First-principles data

Task: estimate the r2SCAN+rVV10 result for polar orthorhombic HfO2 (space group 29) with cation-site Pr at 18.8% and compensating O vacancies on 4.69% of the O sublattice (zero external stress, one Hf26Pr6O61 SQS supercell, one domain, index 1 for the long axis and 3 for the polar axis, pointing along P relative to fluorite) (remark: the polar phase is strongly distorted).
Answer: frozen-ion piezoelectric constant e33 0.40 C/m², internal-strain contribution to the piezoelectric constant e33 -1.25 C/m² and clamped-ion component C33 of the elastic tensor 411 GPa